crystal & case & method & remark & result \\
\hline
amorphous In-Ga-Zn-O (In:Ga:Zn = 3:1:2) & In atom (bonded to 4 O; 3.66 Å from the defect) at interstitial H (charge -1; as H on metal; nearest metals Zn at 1.7 Å, Ga at 1.8 Å, In at 2.6 Å, Ga at 3.2 Å and Zn at 3.2 Å) & r2SCAN & not checked against measurements; a learned potential made the glass; usually not the lowest form at this charge; without the cell's charged background, about 0.2 eV higher per unit of positive charge; with the core hole its sign may differ & initial-state indium 1s core-electron binding energy minus its mean value in the film without defects -0.08 eV; defect-induced initial-state shift in the In 1s binding energy of the same atom -0.17 eV \\
MgCp2 adsorbed on bare θ-TaN(0001), ending in Ta & coverage 1.12 per nm², intact & r2SCAN+rVV10 & partly dissociated, with a bond stretched by over 18%; the surface is metastable, as it has a lower form; at best metastable, as a reacted form is lower in r2SCAN+rVV10 & Bader charge on the adsorbate (net, positive for electron loss) -1.27 e; work function change upon adsorption -1.78 eV \\